Simulation summary

SevenNet-0 (machine-learned potential) gives the (110) face of tetragonal AlCa2Sr (space group P4/mmm, No. 123) (thickness t = 10.7 Å) a surface energy of 0.25 J m-2.
v2-sregTM gives silicon on the aluminum site (Si_Al) (next to 9 Al and 3 Cr) in rhombohedral Al8Cr5 (space group R3m, No. 160) (1 in every 16 substituted) (remark: doubtful) an average DOS within approximately ±0.4 eV of the Fermi level of 0.714 states/eV per atom, a spin polarization near EF of -8.08 %, a net μ_spin per cell of 10.35 μB and a maximum spin magnetic moment on a single atom of 2.366 μB.